DFT results

HSE run on polar orthorhombic (Pca21) ZrO2 with Al on 6.25% of the cation sites and Cl on 3.12% of the anion sites, stress-free, one quasi-random Zr30Al2O62Cl2 cell, single domain, axis 1 the long one and 3 along the polarization as counted from fluorite (remark: not checked against measurements) finished: d33,f with in-plane substrate clamping, along c = -5.22 pm/V
HSE run on polar orthorhombic (Pca21) ZrO2 with Ge on 6.25% of the cation sites and Ti on 6.25% of the cation sites, stress-free, one quasi-random Zr28Ge2Ti2O64 cell, single domain, axis 1 the long one and 3 along the polarization as counted from fluorite (remark: not checked against measurements; the polar phase is strongly distorted) finished: d33,f with in-plane substrate clamping, along c = -6.29 pm/V
r2SCAN+rVV10 run on polar Pca2₁ phase of Hf0.5Zr0.5O2 with 12.5 cat.% La and 6.25 cat.% Mo, stress-free, one quasi-random Hf13Zr13La4Mo2O64 cell, single domain, axis 1 the long one and 3 along the polarization as counted from fluorite (remark: not checked against measurements) finished: d33,f with in-plane substrate clamping, along c = -6.04 pm/V
LDA run on Y-substituted polar orthorhombic HfO2 with Y on 12.5% of cation sites and 3.12% of the O sites vacant to compensate it, (001) film at +2% biaxial strain, one quasi-random Hf28Y4O62 cell, single domain, axis 1 the long one and 3 along the polarization as counted from fluorite (remark: not checked against measurements) finished: piezoelectric modulus d33,f of a laterally clamped film along the surface normal = -4.31 pm/V